Simulation summary

| Formula | Symmetry | Method | Remark | Hole conductivity effective mass (directional harmonic mean) [m₀] |
|---|---|---|---|---|
| MgNaAgSnS$_{4}$ | I-4, tetragonal | r2SCAN+D3(BJ) | doubtful | 2.307 |